Calculated properties

SnSi4 in Imm2, Sb substituting for Sn, 1 in 10 by HSE -> theoretical largest spacing between adjacent energy levels near the Fermi level 0.556 eV, theoretical E_LUMO − E_HOMO 0.000 eV
rhombohedral Mn3Si in R-3m by HSE -> magnetization M 3.18 μB per atom
tetragonal MgTi2Pd9 in P4/mmm, neutral palladium-site vacancy (site 3 of 4), 48-atom cell, from the pure elements by r2SCAN+SOC (remark: doubtful: it includes the strain energy of another functional's geometry) -> defect formation energy 1.85 eV
orthorhombic CdZn4S3Te2 in Imm2 by Stillinger-Weber (force field) -> lowest q = 0 optical phonon frequency ν_opt (minus sign if imaginary) 47.05 1/cm
rhombohedral Al7As3Sb4 in R3m, neutral antisite antimony on the arsenic sublattice (site 3 of 3), 42-atom cell by HSE -> theoretical largest spacing between adjacent energy levels near the Fermi level 1.223 eV, theoretical E_LUMO − E_HOMO 1.223 eV
trigonal NiSiP2 in P3m1 by PET-OMat-S (machine-learned potential) -> incompressibility 103 GPa
orthorhombic Ca3PClIBr in Pmmm by HSE -> atomic volume 30.0 A^3/atom
FePt2Ni in C2/m by HSE12s (remark: doubtful: the cell isn't fully relaxed) -> D(E) averaged from about 0.4 eV below to about 0.4 eV above EF 0.197 states/eV per atom, spin polarisation of the electronic states near the Fermi level -12.20 %, largest on-site spin moment 3.632 μB
RuRh3, thin (100)-oriented layer, about 8 Å thick, with Fe for the outermost Ru by r²SCAN -> workfunction 4.88 eV
tetragonal HfNb2N in P4/nmm by GGA-PBEsol -> incompressibility 210 GPa
Ag2CdSiSSe3 in Cm, (010) surface, 12.2 Å film by r²SCAN -> surface energy per unit area 0.41 J/m^2
Co4ZnAl5 in P4/mmm, (110) surface, 6.0 Å film by vdW-DF -> theoretical VBM–CBM gap 0.00 eV
monoclinic Sr2PdZn5 in P21/m, gallium on the zinc site (3-fold site), 1 in 20 by optPBE-vdW -> D(E) averaged from about 0.4 eV below to about 0.4 eV above EF 0.477 states/eV per atom
trigonal W2MoSiC4 in P3m1 by PBEsol+DMFT -> long-time d-shell moment in the paramagnet (maximum over sites) 0.197 μB, largest equal-time local magnetic moment of any d shell 1.760 μB, quasiparticle mass renormalization 1.068
(010) monoclinic Ta2W4Mo surface in Cm, 6.7 Å film by r²SCAN -> surface energy per unit area 3.39 J/m^2
IrPdSi2 in P21/m, (110) surface, 8.8 Å film by optB88-vdW -> workfunction 4.75 eV